Task: estimate the r²SCAN+rVV10 result for MgTiNi2Bi2 [I-42d].
Answer: net magnetic moment μ 0.00 μB/atom

Q: What does r²SCANh give for VO [Pmmn]?
A: The net magnetic moment μ is 0.00 μB/atom.